{"formula": "trigonal W2S3Te", "sg": "P3m1", "case": "P atom occupying a S lattice site (P_S) (site 3 of 3), 1/12 substitution", "xc": "r2SCAN+rVV10", "remark": "doubtful: it includes the strain energy of another functional's geometry", "ΔE_sub [eV]": 1.60}